Crystal, Space group, Case, Functional, Remark, Result
O3 on the methylcyclopentadienyl-modified Rh(211) slab (initial MeCp surface density 1.7 per nm²), -, slab cell with a surface area of 1.78 nm², optB88-vdW//rev-vdW-DF2, the same calculation in rev-vdW-DF2 missed its lab check on clean surfaces; an adsorbed state may be short-lived; it may split as it lands; the layer has a lower arrangement that the search missed, adsorption energy (negative if bound) -3.43 eV
monoclinic HfO2, #14, "(Sn(Hf) + Sn(Hf)) complex, spin-1/2 center with charge +1 and roughly C1 symmetry", DD-PBE0 on HSE06 geometries, -, net spin on all the Hf atoms -0.03 electrons; net spin on all the O atoms 1.04 electrons; net spin on all the Sn atoms -0.01 electrons
amorphous In-Ga oxide (In:Ga = 1:2), -, "Ga atom (bonded to 5 O; to 4 O without the defect; 3.82 Å from the defect) at interstitial H (charge +1; as a hydroxyl; nearest metals Ga at 2.5 Å, Ga at 2.6 Å, Ga at 2.8 Å, Ga at 2.9 Å and In at 3.1 Å)", LAK on r2SCAN geometries, such values missed their lab check; a learned potential made the glass; includes a lasting rearrangement of the glass, quadrupole coupling C_Q of ⁷¹Ga -29.7 MHz
bare Ni(111), -, "ordered monolayer of the amine C8H19N (R-NH2 → RNH2*, R = octyl), 5.5 molecules per nm², 2 per cell", optB88-vdW on rev-vdW-DF2 geometries, not checked against measurements; uncertain by about 0.2 μB; not every molecule is bonded to the surface, change in the ferromagnetic slab's spin moment on coating -0.2 μB per molecule
Ga2O3 with an amorphous structure, -, "O atom (bonded to 3 Ga at 1.84 to 1.97 Å) (the higher in coupling of 2 such), defect-free quenched configuration #7", HSE06 on r2SCAN geometries, such values missed their lab check; a learned potential made the glass, quadrupole coupling C_Q of ¹⁷O 5.88 MHz
alpha-Al2O3, -, "(Ga(Al) + Ge(Al)) complex, charge 0, spin 1/2, about C3 symmetry, nucleus: Al with 6 O at 1.84 to 1.99 Å, 3.47 Å from the atom with the most spin, mean of 3 alike", r2SCAN on HSE06 geometries, this charge is never the stable one, quadrupole coupling eQVzz/h of ²⁷Al -3.18 MHz; net spin on the atom (in its Voronoi cell) 0.002 electrons
interstitial P at the Σ3 (111)[1-10] symmetric tilt grain boundary in bcc W, -, "one P atom per 0.17 nm² of boundary, pulled along its normal at 0 K with the lateral lattice held, 30-site bicrystal 4.5 Å across at its narrowest with boundaries 14 Å apart", DFT-r2SCAN, "not checked against measurements; less sure, as a step didn't converge; a rearranged structure's, as it gave way in part first, so it may depend much on the loading steps; usually a few % past an instability", ideal tensile strength (the highest normal stress) 30.7 GPa
amorphous-phase HfAl2O5, -, "one Ne atom, at one cell's bottleneck, in a ring of 4 Al, 1 Hf and 5 O atoms, centred 1.87 Å from the nearest atom of the undisturbed glass, closest contact Ne to O 2.19 Å, at the transition state", r2SCAN+rVV10, "a learned potential made the glass; the top is approximate, as no saddle converged", Bader charge of Ne -0.07 e; largest displacement of an atom of the glass 0.35 Å; strain energy of the glass 0.50 eV
MoO2I2* → MoO2I* + I* on Mo(321) with 5.4 × 10¹⁴ I atoms/cm² present beforehand, -, slab cell with a surface area of 1.11 nm², harmonic transition-state theory on r2SCAN+rVV10//rev-vdW-DF2, "the same calculation in rev-vdW-DF2 missed its lab check on clean surfaces' barriers; the saddle has no imaginary mode on a rigid slab; the layer rearranges into a higher form than its reference, and a lower one may exist; may be too fast, as any rise to the separated fragments isn't counted", "log10 of the reaction probability per collision from the gas (300 °C, if the layer doesn't block it) 0.0"
"w-Al0.86B0.14N(0001) capacitor (Ir(111) electrodes, shorted, V = 0)", -, "film: 8 cation layers, single domain, alloy ordering: zigzag minority-cation chains, electrodes: FCC Ir strained to film, interfaces: abrupt", r2SCAN+rVV10, this method missed its lab check; includes any change in the interface's bonding, change in the electron barrier on polarization switching (pointing away from the electrode minus toward it) 0.70 eV; effective screening length 0.023 Å
"aqueous conversion of [Pb(C3H4N2)2(H2O)2]²⁺ (seesaw, singlet, ligand bound by 2 ring N, protonated at ring N ×2) to [Pb(C3H4N2)2(H2O)4]²⁺ (pentagonal pyramidal, singlet, ligand bound by 2 ring N, protonated at ring N ×2)", -, "balanced by liquid water; ligand, in any protonation state: imidazole", ωB97M-V/SMD//B3LYP-D4 with 12 explicit outer waters and a learned potential's vibrations, not checked against measurements; unsure by about 10 kJ/mol, standard Gibbs energy change at 25 °C 0.0 kJ/mol
α-AlF3(01-12) at its sixfold-coordinated site, -, "reaction Al(py)* + pyridine(g) → Al(py)2* (py = pyridine) at a top Al atom (originally bonded to 6 F), 1.92 nm² slab cell", ωB97M-V//r2SCAN+rVV10, not checked against measurements; a state may be metastable, reaction energy of the ligand's uptake -0.37 eV